At the DFT-LDA level, CdHg3H4Br4 (space group P1) (remark: doubtful: it includes the strain energy of another functional's geometry) shows an energy relative to the composition-weighted average of HgHBr and CdHBr in their P1 forms of -16.35 meV per atom.